crystal, symmetry, case, method, E_f [eV]
ErTa₂N₄, Pnma, "neutral V_N, μ_N at the N-rich limit", DFT (r2SCAN), 3.0
Y3Zr2N4, C2/m, "neutral N vacancy, N-rich", DFT (r2SCAN), 4.4
Ag3Sb4Te8, C2/m, "neutral Te vacancy, Te-rich", r2SCAN+rVV10, 0.9
KPd5Sb3, Cmcm, "neutral Sb vacancy, Sb-rich", DFT (r2SCAN), 2.3